Computed values

ordered GaSe$_{0.5}$S$_{0.5}$, free-standing 2D crystal / RPBE / lowest optical phonon frequency at Γ (imaginary shown as negative) 63.34 1/cm
LuYO$_{3}$ [P3m1] / GGA-PBEsol / Hill shear modulus 50.19 GPa / polycrystalline Young's modulus (Hill) 136.3 GPa / C$_{11}$ 272.4 GPa / C$_{12}$ 159.6 GPa / C$_{13}$ 106.2 GPa / C$_{33}$ 192.3 GPa